Simulation summary

Within r²SCAN+rVV10, an otherwise bare Y2O3(111) slab in the bixbyite structure carrying 1.5 adsorbed HCl per nm² (1.94 nm² surface cell) is found to have a highest occupied level of the slab's upper half (relative to vacuum) of -6.17 eV and a lowest unoccupied level of the slab's upper half (relative to vacuum) of -1.71 eV.
Within HSE06//r²SCAN+rVV10, a reorganized amorphous SiO2 surface with free OH sites after HCl adsorption to a coverage of 2.8 nm⁻² (1.45 nm² surface cell) (remark: a rebuilt layer, which a real surface needn't reach; one patch of a glass that a learned potential made) is found to have a highest occupied level of the slab's upper half (relative to vacuum) of -9.05 eV and a lowest unoccupied level of the slab's upper half (relative to vacuum) of -1.63 eV.